Computed values

amorphous SiO<sub>2</sub> (1.4 free OH per nm²), ligand transfer O* + COF2 → O-COF* + F*, which hands F to a top Si atom (originally bonded to 4 O), lateral cell area of 1.45 nm²; HSE06-D3(BJ)//r2SCAN+rVV10 (remark: not checked against measurements; one patch of a glass that a learned potential made; the site is in a strained three-membered ring; the surface is metastable, as it has a lower form); pre-reaction adsorption energy, negative for a bound state: -0.34 eV; energy change from the separated reactants to the product: -2.24 eV